Calculated properties

LaCO (C2/m) | r²SCAN+rVV10 | cell volume per atom 17 Å³/atom
orthorhombic yttrium molybdate (Pbcn) | r²SCAN | magnetization M 0.0 μ_B/atom
VCr3Ga2C2 (P3m1), (10-11) surface, no spin | r²SCAN | surface energy per unit area 2.1 J m⁻²
ScAgAl5 (P4/mmm), (111) surface plane | r²SCAN | WF 4.2 eV
Sr5Mn5O13 (P4/m) | HSE06 | computed direct gap E_g^dir 2.01 eV
Ni6Zn3In (P2_1/m) | PBEsol | computed E_gap 0.0 eV
KLi3Al4Se6 (C2/m) | HSE06 | computed E_gap 2.3 eV
SrAg2GeS4 (I222) | r²SCAN+rVV10 | cell volume per atom 22 Å³/atom
epsilon-tricopper antimonide, (001) surface plane | r²SCAN | r²SCAN adsorption energy of F -0.271 eV
La2Pd5Ga3 (Ibam) | r²SCAN | crystallographic density D_x 8.74 g/cm³ | decomposition energy (negative if stable) 21 meV per atom | crystal binding energy relative to isolated atoms 4.53 eV per atom | D(E_F) 0.54 per eV per atom
Pr4EuN5 (R-3m) | r²SCAN+rVV10 | cell volume per atom 17 Å³/atom
K2PuO4 (I4/mmm) | r²SCAN | maximum local magnetic moment 1.89 μ_B | volume magnetization μ_0M 0.00 T